Computed values

* clean (111) surface of bixbyite Y2O3, top Y atom (originally bonded to 5 O) carrying 3 Cl and 1 en (the surface has 3 H on its O atoms; en = ethylenediamine), cell area 1.94 nm²: r2SCAN+rVV10 (remark: a state may be metastable) Bader partial charge on the yttrium atom 2.20 e, combined Bader charge of the ligands -2.37 e, outward displacement of the Y atom 0.98 Å, d_min(Y–surface) 2.18 Å, residual coordination number of the Y atom to the surface 3